When an O atom (bonded to 1 Ga and 2 Zn; 2.81 Å from the defect) at interstitial H (charge -1; as H on metal; nearest metals Zn at 1.6 Å, Zn at 1.8 Å, Zn at 3.3 Å, Ga at 3.4 Å and Ga at 3.7 Å) in amorphous InGaZnO4 with a low mass density of 5.24 g cm⁻³ is calculated with LAK on r2SCAN geometries (remark: such values missed their lab check; a learned potential made the glass; usually not the lowest form at this charge; the sign means little, as η is near 1), the ¹⁷O QCC (C_Q) is 3.93 MHz.